Calculated properties

crystal	space group	case	theory	remark	result
As2Ga2InSb	P3m1, #156	under uniaxial strain of +2.4% in the [1-100] direction	r²SCAN	-	strain energy 3.425 meV per atom; axial stress under uniaxial loading (tensile positive) 1.848 GPa
ordered Ba0.5Ca0.5NbO3	Fm-3m, #225	fixed BaSrNb2O6 cell	GGA-PBEsol	-	Poisson's ratio (Voigt–Reuss–Hill average) 0.301; polycrystalline longitudinal sound velocity 7.113 km s⁻¹; transverse sound velocity vt of the polycrystalline aggregate 3.797 km s⁻¹; elastic Debye temperature θD 533.2 K
MnFeCo3Ni3	P4mm	-1% uniaxial strain along [110]	GGA-PBEsol	-	lattice parameter a 3.464 Å; unit-cell parameter c 7.000 Å; calculated density 9.166 g cm⁻³; mean nearest-neighbour distance 2.435 Å; minimum distance from Ni to its nearest neighbors 2.439 Å; maximum first-shell Ni–neighbour separation r_max 2.484 Å
PtCoO2	R-3m	-	optB88-vdW	doubtful	DOS within ~0.2 eV of EF 0.184 states/eV per atom